| Compound | Symmetry | System | Functional | Volume [Å³/atom] |
|---|---|---|---|---|
| trigonal Mo₇N₈W | P3m1, #156 | -0.5% biaxial strain in the (0001) plane | r²SCAN | 10.0 |
| rhombohedral PbTe₂Zn | R3m, #160 | - | PBEsol | 35.4 |
| trigonal GaInO₆Sc₂ | P3̄m1, #164 | +0.75% uniaxial strain along [0001] | SevenNet-l3i5 (machine-learned potential) | 12.7 |
| orthorhombic PdPtSi₂ | Pmc2₁, #26 | -1% uniaxial strain along [001] | PET-MAD-S 1.6 (machine-learned potential) | 14.9 |